Computed values

formula; space group; case; theory; remark; result
HfSi; Pnma; Hf-rich by 0.2 at.%; r²SCAN + dilute-defect thermodynamics; this method missed its lab check on diffusion in compounds; "E_a,eff for V_Si-mediated diffusion along [001] at 300 °C (formation + migration) 3.79 eV; apparent c-axis diffusion activation energy at 300 °C, Hf antisite–vacancy complex mechanism, formation plus migration 3.54 eV; c-axis effective activation energy for diffusion mediated by Si interstitials at 300 °C, E_f + E_m 8.57 eV"
NiSi; Pnma; Si-rich by 0.2 at.%; r²SCAN + dilute-defect thermodynamics; this method missed its lab check on diffusion in compounds; "effective activation energy for diffusion via Si vacancies along the b axis at 300 °C (formation + migration) 3.58 eV; effective activation energy for diffusion along b via the Ni antisite-vacancy pair at 300 °C (formation + migration) 7.54 eV; effective activation energy for divacancy-mediated diffusion along the b axis at 300 °C (formation + migration) 3.29 eV; Q_eff for Ni interstitial-mediated diffusion, ∥ b, 300 °C (E_f + E_m) 4.60 eV; Q_eff for Si interstitial-mediated diffusion, ∥ b, 300 °C (E_f + E_m) 2.83 eV"
TiSi2; Cmcm; Ti-rich by 0.2 at.%; PBEsol + dilute-defect thermodynamics; the same calculation in r2SCAN missed its lab check on diffusion in compounds; "effective activation energy for diffusion via Si vacancies along the b axis at 300 °C (formation + migration) 1.99 eV; Q_eff for Si interstitial-mediated diffusion, ∥ b, 300 °C (E_f + E_m) 6.55 eV"
Ta2Si; I4/mcm; Ta-rich by 0.2 at.%; RPBE + dilute-defect thermodynamics; "the same calculation in r2SCAN missed its lab check on diffusion in compounds; a lower path may exist"; "effective activation energy for Si-vacancy-mediated diffusion in the basal plane at 300 °C (formation + migration) 6.90 eV; total effective activation energy Q for diffusion perpendicular to the c axis by the Si antisite/vacancy defect pair at 300 °C, sum of formation and migration terms 11.60 eV; total effective activation energy Q for diffusion perpendicular to the c axis by the Ta antisite/vacancy defect pair at 300 °C, sum of formation and migration terms 5.92 eV; effective activation energy for Si interstitial-mediated diffusion in the basal plane at 300 °C (formation + migration) 8.98 eV"
Ni2Si; Pnma; 0.2 at.% excess Ni; r²SCAN + dilute-defect thermodynamics; "this method missed its lab check on diffusion in compounds; a lower path may exist"; "Q_eff (E_f + E_m) for diffusion via Si vacancies, ∥ a, 300 °C 2.60 eV; effective activation energy for diffusion along a via the Ni antisite-vacancy pair at 300 °C (formation + migration) 2.71 eV; Q_2V,eff (∥ a, 300 °C), E_f,2V + E_m,2V 2.54 eV"
TiSi; Pnma; Si-rich by 0.2 at.%; r²SCAN + dilute-defect thermodynamics; this method missed its lab check on diffusion in compounds; "effective activation energy for diffusion via Si vacancies along the b axis at 300 °C (formation + migration) 4.95 eV; effective activation energy for diffusion via Ti vacancies along the b axis at 300 °C (formation + migration) 3.52 eV; effective activation energy for divacancy-mediated diffusion along the b axis at 300 °C (formation + migration) 5.15 eV; Q_eff for Si interstitial-mediated diffusion, ∥ b, 300 °C (E_f + E_m) 4.09 eV"
IrSi; Pnma; Ir-rich by 0.2 at.%; r²SCAN + dilute-defect thermodynamics; "this method missed its lab check on diffusion in compounds; the perfect crystal would probably distort at 0 K; the crystal distorts easily, so it may depend on the cell; may not be converged with the cell's size"; "effective activation energy for diffusion via Si vacancies along the b axis at 300 °C (formation + migration) 2.17 eV; effective activation energy for diffusion along b via the Ir antisite-vacancy pair at 300 °C (formation + migration) 1.21 eV; Q_eff for Ir interstitial-mediated diffusion, ∥ b, 300 °C (E_f + E_m) 2.84 eV; Q_eff for Si interstitial-mediated diffusion, ∥ b, 300 °C (E_f + E_m) 4.61 eV"
PdSi; Pnma; Pd-rich by 0.2 at.%; r²SCAN + dilute-defect thermodynamics; this method missed its lab check on diffusion in compounds; "E_a,eff for V_Si-mediated diffusion along [001] at 300 °C (formation + migration) 1.11 eV; c-axis effective activation energy for diffusion mediated by Pd interstitials at 300 °C, E_f + E_m 2.82 eV; c-axis effective activation energy for diffusion mediated by Si interstitials at 300 °C, E_f + E_m 4.12 eV"
NbSi2; P6_222; Nb-rich by 0.2 at.%; PBEsol + dilute-defect thermodynamics; the same calculation in r2SCAN missed its lab check on diffusion in compounds; "E_a,eff for V_Si-mediated diffusion along [001] at 300 °C (formation + migration) 2.23 eV; apparent c-axis diffusion activation energy at 300 °C, Nb antisite–vacancy complex mechanism, formation plus migration 1.61 eV; c-axis effective activation energy for diffusion mediated by Nb interstitials at 300 °C, E_f + E_m 4.60 eV; c-axis effective activation energy for diffusion mediated by Si interstitials at 300 °C, E_f + E_m 4.98 eV"
Rh2Si; Pnma; Si-rich by 0.2 at.%; r²SCAN + dilute-defect thermodynamics; "this method missed its lab check on diffusion in compounds; a lower path may exist"; "effective activation energy for diffusion via Si vacancies along the b axis at 300 °C (formation + migration) 6.17 eV; effective activation energy for diffusion along b via the Rh antisite-vacancy pair at 300 °C (formation + migration) 9.78 eV; effective activation energy for divacancy-mediated diffusion along the b axis at 300 °C (formation + migration) 4.72 eV"
ZrSi2; Cmcm; 0.2 at.% excess Zr; r²SCAN + dilute-defect thermodynamics; this method missed its lab check on diffusion in compounds; "effective activation energy for diffusion via Si vacancies along the b axis at 300 °C (formation + migration) 1.60 eV; Q_eff for Si interstitial-mediated diffusion, ∥ b, 300 °C (E_f + E_m) 5.27 eV"
CaSi; Cmcm; 0.2 at.% excess Si; PBEsol + dilute-defect thermodynamics; "the same calculation in r2SCAN missed its lab check on diffusion in compounds; a lower path may exist"; "Q_eff (E_f + E_m) for diffusion via Si vacancies, ∥ a, 300 °C 6.05 eV; effective activation energy for diffusion along a via the Ca antisite-vacancy pair at 300 °C (formation + migration) 9.66 eV; effective activation energy for diffusion along a via the Si antisite-vacancy pair at 300 °C (formation + migration) 1.33 eV; Q_2V,eff (∥ a, 300 °C), E_f,2V + E_m,2V 4.51 eV; effective activation energy for Si interstitial-mediated diffusion along the a axis at 300 °C (formation + migration) 1.80 eV"